[r2SCAN] CsYZnTe3 (Cmcm), Hf substituting for Y, 1 in 6: substitution energy = 2.88 eV
[r2SCAN+SOC] Sc4CSb2 (I4/mmm), Pb substituting for Sb, 1 in 10 (remark: doubtful: it includes the strain energy of another functional's geometry): substitution energy = 0.69 eV